DFT results

MoOF₃ (space group Cm, monoclinic) | r²SCAN+U+rVV10 | vibrational Helmholtz energy A_vib at 50 K: 63 meV atom⁻¹ | vibrational Helmholtz energy A_vib at 100 K: 61 meV atom⁻¹ | vibrational Helmholtz energy A_vib at 200 K: 50 meV atom⁻¹ | vibrational Helmholtz energy A_vib at 298 K: 31 meV atom⁻¹ | vibrational Helmholtz energy A_vib at 600 K: -63 meV atom⁻¹ | vibrational Helmholtz energy A_vib at 1000 K: -244 meV atom⁻¹
La₅Pd₂O₁₂ (space group C2/m, monoclinic) | r2SCAN | vibrational Helmholtz energy A_vib at 50 K: 56 meV atom⁻¹ | vibrational Helmholtz energy A_vib at 100 K: 54 meV atom⁻¹ | vibrational Helmholtz energy A_vib at 200 K: 43 meV atom⁻¹ | vibrational Helmholtz energy A_vib at 298 K: 24 meV atom⁻¹ | vibrational Helmholtz energy A_vib at 600 K: -72 meV atom⁻¹ | vibrational Helmholtz energy A_vib at 1000 K: -256 meV atom⁻¹
Zr4RhZn (space group P4/mmm) | r2SCAN | vibrational Helmholtz energy A_vib at 50 K: 25 meV atom⁻¹ | vibrational Helmholtz energy A_vib at 100 K: 21 meV atom⁻¹ | vibrational Helmholtz energy A_vib at 200 K: -1 meV atom⁻¹ | vibrational Helmholtz energy A_vib at 298 K: -34 meV atom⁻¹ | vibrational Helmholtz energy A_vib at 600 K: -180 meV atom⁻¹ | vibrational Helmholtz energy A_vib at 1000 K: -433 meV atom⁻¹
KCr(C₂O₄)₂·2H₂O (space group C2/m, monoclinic) | r²SCAN+U | vibrational Helmholtz energy A_vib at 50 K: 148 meV atom⁻¹ | vibrational Helmholtz energy A_vib at 100 K: 146 meV atom⁻¹ | vibrational Helmholtz energy A_vib at 200 K: 138 meV atom⁻¹ | vibrational Helmholtz energy A_vib at 298 K: 124 meV atom⁻¹ | vibrational Helmholtz energy A_vib at 600 K: 57 meV atom⁻¹ | vibrational Helmholtz energy A_vib at 1000 K: -77 meV atom⁻¹